Computed values

gas-phase reaction SeMeBr → SeMe + Br | r2SCAN-D4//PBE0-D3(BJ) | bond dissociation enthalpy, ΔH_298 217.1 kJ/mol
gas-phase reaction Fe(CO)4(PMe3) → Fe(CO)4 + PMe3 | ωB97M-V//PBE0-D3(BJ) (remark: this method missed its lab check; unsure, as CCSD(T) disagrees; a ground state's spin is unsure) | bond dissociation enthalpy, ΔH_298 184.0 kJ/mol | reaction Gibbs free energy at 298 K and 1 bar 122 kJ/mol | reaction Gibbs free energy at 500 K and 1 bar 78 kJ/mol | reaction Gibbs free energy at 700 K and 1 bar 35 kJ/mol
the gas-phase reaction InMe2Br → InMe2 + Br | CCSD(T)//PBE0-D3(BJ) (remark: not checked against measurements) | bond dissociation enthalpy, ΔH_298 369.5 kJ/mol
gas-phase reaction SnHI3 → SnI3 + H | ωB97M(2)//PBE0-D3(BJ) | bond dissociation enthalpy, ΔH_298 270.7 kJ/mol
the gas-phase reaction BCpMe2 → BMe2 + Cp | r2SCAN-D4//PBE0-D3(BJ) (remark: not checked against measurements) | bond dissociation enthalpy, ΔH_298 333.5 kJ/mol
gas-phase reaction Mo(iPrCp)2H2 → Mo(iPrCp)2H + H | ωB97M(2)//PBE0-D3(BJ) (remark: not checked against measurements) | bond dissociation enthalpy, ΔH_298 291.9 kJ/mol
gas-phase reaction NbO(OH)3 → NbO(OH)2 + OH | r2SCAN-D4//PBE0-D3(BJ) (remark: not checked against measurements) | bond dissociation enthalpy, ΔH_298 496.8 kJ/mol
gas-phase reaction ZnI → Zn + I | CCSD(T)//PBE0-D3(BJ) | bond dissociation enthalpy, ΔH_298 98.0 kJ/mol
gas-phase reaction TiMeCl3 → TiCl3 + Me | ωB97M(2)//PBE0-D3(BJ) | bond dissociation enthalpy, ΔH_298 224.2 kJ/mol
gas-phase reaction InCl(OH)2 → InCl(OH) + OH | ωB97M(2)//PBE0-D3(BJ) (remark: not checked against measurements) | bond dissociation enthalpy, ΔH_298 349.9 kJ/mol
gas-phase reaction SiCl3(NiPr2) → SiCl3 + NiPr2 | r2SCAN-D4//PBE0-D3(BJ) (remark: not checked against measurements) | bond dissociation enthalpy, ΔH_298 359.2 kJ/mol
gas-phase reaction B(OEt)3 → B(OEt)2 + OEt | ωB97M(2)//PBE0-D3(BJ) (remark: not checked against measurements) | bond dissociation enthalpy, ΔH_298 565.3 kJ/mol
the gas-phase reaction Ge(NMe2)(OiPr)3 → Ge(NMe2)(OiPr)2 + OiPr | ωB97M-V//PBE0-D3(BJ) (remark: not checked against measurements) | bond dissociation enthalpy, ΔH_298 382.5 kJ/mol | reaction Gibbs free energy at 298 K and 1 bar 321 kJ/mol | reaction Gibbs free energy at 500 K and 1 bar 277 kJ/mol | reaction Gibbs free energy at 700 K and 1 bar 233 kJ/mol
gas-phase reaction GeH3(NEt2) → GeH3 + NEt2 | ωB97M-V//PBE0-D3(BJ) (remark: not checked against measurements) | bond dissociation enthalpy, ΔH_298 285.3 kJ/mol | reaction Gibbs free energy at 298 K and 1 bar 235 kJ/mol | reaction Gibbs free energy at 500 K and 1 bar 200 kJ/mol | reaction Gibbs free energy at 700 K and 1 bar 166 kJ/mol
gas-phase reaction SnMe2(OH)2 → SnMe2(OH) + OH | PBE0-D3(BJ) (remark: not checked against measurements) | bond dissociation enthalpy, ΔH_298 382.7 kJ/mol | molar reaction entropy Δ_rS_m at 298 K and 1 bar 157 J/(mol K)
gas-phase reaction BH3(thf) → BH3 + THF, thf: tetrahydrofuran | ωB97M-V//PBE0-D3(BJ) (remark: this method missed its lab check) | bond dissociation enthalpy, ΔH_298 88.2 kJ/mol | reaction Gibbs free energy at 298 K and 1 bar 44 kJ/mol | reaction Gibbs free energy at 500 K and 1 bar 14 kJ/mol | reaction Gibbs free energy at 700 K and 1 bar -16 kJ/mol
gas-phase reaction AlMeCl2(SMe2) → AlMeCl2 + Me2S | ωB97M-V//PBE0-D3(BJ) (remark: this method missed its lab check) | bond dissociation enthalpy, ΔH_298 102.0 kJ/mol | reaction Gibbs free energy at 298 K and 1 bar 55 kJ/mol | reaction Gibbs free energy at 500 K and 1 bar 22 kJ/mol | reaction Gibbs free energy at 700 K and 1 bar -10 kJ/mol
gas-phase reaction NbCl4(NHtBu) → NbCl4 + NHtBu | r2SCAN-D4//PBE0-D3(BJ) (remark: not checked against measurements) | bond dissociation enthalpy, ΔH_298 256.5 kJ/mol
gas-phase reaction AsI2 → AsI + I | ωB97M(2)//PBE0-D3(BJ) | bond dissociation enthalpy, ΔH_298 191.4 kJ/mol
the gas-phase reaction InMe2(OtBu) → InMe(OtBu) + Me | PBE0-D3(BJ) (remark: not checked against measurements) | bond dissociation enthalpy, ΔH_298 248.0 kJ/mol | molar reaction entropy Δ_rS_m at 298 K and 1 bar 154 J/(mol K)
gas-phase reaction CrO2Br2 → CrO2Br + Br | PBE0-D3(BJ) | bond dissociation enthalpy, ΔH_298 228.0 kJ/mol | molar reaction entropy Δ_rS_m at 298 K and 1 bar 149 J/(mol K)
gas-phase reaction GeH3F → GeH3 + F | CCSD(T)//PBE0-D3(BJ) | bond dissociation enthalpy, ΔH_298 520.2 kJ/mol
the gas-phase reaction BiI3 → BiI2 + I | ωB97M-V//PBE0-D3(BJ) (remark: not checked against measurements) | bond dissociation enthalpy, ΔH_298 165.5 kJ/mol | reaction Gibbs free energy at 298 K and 1 bar 124 kJ/mol | reaction Gibbs free energy at 500 K and 1 bar 95 kJ/mol | reaction Gibbs free energy at 700 K and 1 bar 65 kJ/mol
gas-phase reaction SiMe3Cl → SiMe3 + Cl | ωB97M(2)//PBE0-D3(BJ) | bond dissociation enthalpy, ΔH_298 495.1 kJ/mol